the reaction cyclo[C(C(CH2)(CH3))CHCHC(CH3)CHCH]* + O* → cyclo[C(C(CH2)2)CHCHC(CH3)CHCH]* + OH* on Ru(10-15) was studied in RPBE//rev-vdW-DF2 (remark: not checked against measurements), where its reaction energy at infinite separation of the adsorbed species equals 0.41 eV.

Within r2SCAN+rVV10//rev-vdW-DF2, MoO₂Cl(a) → MoO₂(a) + Cl(a) on the Mo(321) facet (remark: this method puts whole depositions too far uphill) is found to have a reaction energy at infinite separation of the adsorbed species of -1.04 eV.